Computed values

[PBE] Au3ClCs2S2 (R-3m): energy of formation = -0.85 eV/atom
[PBE] HfPdSb (F-43m): energy of formation = -0.51 eV/atom
[r2SCAN+rVV10] CrP2 (Pnnm), no spin: energy of formation = -0.15 eV/atom
[PBE] CaGaHSi (P3m1): energy of formation = -0.38 eV/atom
[PBE] I3SrTl (R3c): energy of formation = -1.30 eV/atom
[r2SCAN] GdIr4Zn (P-6m2): energy of formation = -0.46 eV/atom
[r2SCAN] Sr2ZrSiO6 (Fm-3m): energy of formation = -3.36 eV/atom
[r2SCAN+U] Fe4MnO8Sr (P-31m): energy of formation = -1.94 eV/atom
[PBEsol] Cs4Au3F13 (C2): energy of formation = -1.85 eV/atom
[r2SCAN+U+rVV10] Br5ClV2 (Fdd2): energy of formation = -1.12 eV/atom
[r2SCAN+D4] AsITh (R-3m): energy of formation = -1.37 eV/atom
[r2SCAN] CdINZn (Pnma): energy of formation = -0.24 eV/atom
[r2SCAN] Ni2Si (Pnma): energy of formation = -0.51 eV/atom; vs expt.: formation enthalpy -132 kJ/mol (anti-PbCl2 type, low-temperature form, 298 K)
[PBE] AgLaO2 (P63/mmc): energy of formation = -2.20 eV/atom
[r2SCAN] BaNbO3 (P63/mmc): energy of formation = -3.04 eV/atom
[PBE] AlGe2Li5 (Pmmn): energy of formation = -0.34 eV/atom
[r2SCAN] Ca3GeZn5 (Ima2): energy of formation = -0.41 eV/atom
[r2SCAN+rVV10] Pt3Rb2Se4 (Fddd): energy of formation = -0.77 eV/atom
[r2SCAN] BiSb3Zr2 (P21/m): energy of formation = -0.56 eV/atom
[r2SCAN] MgSiO3 (Cmme): energy of formation = -3.00 eV/atom; vs expt.: MgSiO3 (enstatite, Pbca): formation enthalpy -1547.8 kJ/mol (298 K)
[r2SCAN] Pd2PbSn3 (P-4m2): energy of formation = -0.29 eV/atom
[r2SCAN] BaBiPbRh2 (I4mm): energy of formation = -0.45 eV/atom
[r2SCAN+U] BiFeO3 (Pcca): energy of formation = -1.52 eV/atom
[r2SCAN] CuTe2Y (P2/m): energy of formation = -1.06 eV/atom